We ran r2SCAN meta-GGA on Co-doped Σ13 (510)[001] symmetric tilt grain boundary in fcc Cu (one solute per 0.98 nm² of boundary area) (remark: this method missed its lab check) and found that its segregation energy from a substitutional site in bulk Cu (negative if bound) (most stable site) is -0.12 eV.

When Ir(211) with an adlayer of O atoms (1.09 nm² surface supercell) is calculated with rev-vdW-DF2, the mean formation energy per adsorbate (0.9 per nm², against O2(g)) is -2.63 eV, the mean formation energy per adsorbate (3.7 per nm², against O2(g)) is -2.36 eV, the mean formation energy per adsorbate (5.5 per nm², against O2(g)) is -2.07 eV, the mean formation energy per adsorbate (7.3 per nm², against O2(g)) is -1.91 eV, the mean formation energy per adsorbate (9.1 per nm², against O2(g)) is -1.76 eV and the mean formation energy per adsorbate (11.0 per nm², against O2(g)) is -1.68 eV.

When a Ga atom (bonded to 4 O and 1 H; to 5 O without the defect; 2.00 Å from the defect) at an O vacancy holding two H (charge +2; as one H on metal and a hydroxyl; the missing O was bonded to 1 In, 1 Ga and 2 Zn; nearest metals Zn at 1.7 Å, Ga at 2.0 Å, Zn at 2.1 Å, In at 3.0 Å and Ga at 3.4 Å) in amorphous indium gallium zinc oxide with an atomic ratio of In:Ga:Zn = 3:1:2 is calculated with r2SCAN meta-GGA (remark: not checked against measurements; a learned potential made the glass; includes a lasting rearrangement of the glass; without the cell's charged background, about 0.2 eV higher per unit of positive charge; with the core hole its sign may differ), the initial-state Ga 1s binding-energy shift (relative to its element's mean in the defect-free film) is 0.39 eV and the initial-state Ga 1s binding-energy shift (relative to the same atom without the defect) is 0.02 eV.

We ran RPBE on the C11b WSi2 (112)[1-10] symmetric tilt grain boundary (remark: not checked against measurements) and found that its grain boundary energy is 1.518 J/m².

When interstitial F in InGaZnO4 [P2/m] (with its cations ordered, in its lowest form at each charge) is calculated with r2SCAN meta-GGA (remark: not checked against measurements), the relaxation volume (charge -1, Fermi level at the valence band top) is 5.8 Å³, the relaxation volume (charge -1, Fermi level at the conduction band bottom) is 2.7 Å³, the slope of the formation energy with tensile biaxial strain in the (001) plane (charge -1, Fermi level at the valence band top) is -197 meV/% and the slope of the formation energy with tensile strain under uniaxial stress along [100] (charge -1, Fermi level at the valence band top) is -41 meV/%.

When the band of the Si-H stretch of SiH bonded to three Si (2 modes per cell) at the reacting site before the step BH3(g) + H* → BH2* + H2(g) (at a surface Si atom) on H:Si(001)-2×1 (2.4 nm² supercell) is calculated with DFT (PBEsol) (remark: not checked against measurements; rough, from few k-points), the infrared intensity (per cell, summed over both in-plane directions) is 37 km/mol.

We ran transition-state theory on optB88-vdW//r2SCAN+rVV10 on dicarbonyl(cyclopentadienyl)cobalt adsorbed on bare TiN(100) surface (1.16 nm² surface unit cell) (remark: not checked against measurements; the adsorbed molecule has a nearly broken bond) and found that its Arrhenius activation energy of molecular desorption (250 °C) is 2.06 eV, its log10 of the rate constant of molecular desorption in s⁻¹ (150 °C) is -7.1, its log10 of the rate constant of molecular desorption in s⁻¹ (250 °C) is -2.4, its log10 of the rate constant of molecular desorption in s⁻¹ (350 °C) is 0.8 and its log10 of the rate constant of molecular desorption in s⁻¹ (450 °C) is 3.0.

We ran LAK on r2SCAN geometries on an O atom (bonded to 2 Ga and 1 Zn; 2.69 Å from the defect) at interstitial H (charge -1; as H on metal; nearest metals Zn at 1.7 Å, Zn at 1.9 Å, Ga at 2.4 Å, Ga at 3.2 Å and Zn at 3.3 Å) in a-Ga-Zn-O (cation ratio Ga:Zn = 1:1) (remark: such values missed their lab check; a learned potential made the glass; usually not the lowest form at this charge) and found that its quadrupole coupling C_Q of ¹⁷O is 4.29 MHz.

When a Cl atom (bonded to In; one of 3 alike) of gaseous indium trichloride (InCl3) (isolated molecule) is calculated with PBEsol ΔSCF on r2SCAN+rVV10 geometries (remark: its lab check passed, but lacked some of these elements), the core-level Cl 2p3/2 binding energy (from the vacuum level, calibrated to one measured line) is 205.96 eV and the core-level Cl 2p3/2 binding-energy shift (relative to Cl bonded to H in gaseous HCl) is -1.43 eV.

When a N–Cu defect pair (N_O–Cu_i) in α-quartz SiO2 [P3_221, trigonal] (charge 0, atom: Si with 3 O at 1.63 to 1.64 Å and 1 N at 1.66 Å, 1.7 Å from the defect) is calculated with HSE06 ΔSCF on r2SCAN geometries (remark: such values missed their lab check; the frozen core may make Si's shifts 10 to 20% too large), the core-level Si 2p binding-energy shift (relative to the perfect crystal) is -1.06 eV.

When a Si–Si defect pair (Si_In–Si_In) in bixbyite In2O3 (charge +2, on the In site with 6 O at 2.13 to 2.23 Å, atom: O with 1 Si at 1.69 Å and 2 In at 2.35 to 2.48 Å, 1.7 Å from the defect) is calculated with r2SCAN meta-GGA, the Bader charge of O (ground state) is -1.49 e and the change in the Bader charge of O (from the perfect crystal) is -0.20 e.

When the LuCl⁺ + Cl dissociation pathway of isolated LuCl2⁺ is calculated with ωB97M-V//ωB97X-D3(BJ) (remark: not checked against measurements), the dissociation energy at 0 K is 4.62 eV.

We ran HSE06 on r2SCAN geometries on P63mc 4H-SiC with 1.56% substitution of Si by Ga (7.6×10²⁰ cm⁻³) (periodically repeated neutral dopants, h site coordinated by 4 C, r2SCAN lattice constants of the pristine host, site symmetry 3m, no SOC) (remark: this method missed its lab check; another form is close in energy, and other methods may prefer it) and found that its optical effective mass (undoped host with as many holes in rigid bands) is 1.06 m_e and its unscreened plasma energy (undoped host with as many holes in rigid bands) is 0.993 eV.

We ran RPBE on r2SCAN geometries on Pt diffusion by exchange with a vacancy in cubic AlRu [Pm-3m, cubic] (Al-site substitutional–vacancy pair, vacancy also on the Al site) (remark: not checked against measurements; a lower, disordered structure isn't counted; a structure wasn't relaxed in its final electronic state; an upper bound; activation energies built on it missed their lab check) and found that its migration barrier (in all three dimensions) is 3.21 eV and its top of the highest hop in which the guest moves (above the lowest guest-vacancy pair) is 1.38 eV.

When a Ru interstitial defect in monoclinic HfO2 (spin magnetic moments of 0 and 1 μB in charge states 0 and -1, respectively, metastable in charge state -1) is calculated with HISS (remark: one charge is never the lowest (negative U); such values missed their lab check), the vertical photoionization energy (electron release from charge -1) is 0.95 eV.

We ran rev-vdW-DF2 on CCHCHCHCC adsorbed on the Al-terminated Al3Ti(110) surface and found that its shortest bond from adsorbate C to surface Al is 1.99 Å, its shortest bond from adsorbate C to surface Ti is 2.14 Å, its longest C-C bond length within the adsorbate is 1.49 Å and its C-H bond length within the adsorbate is 1.10 Å.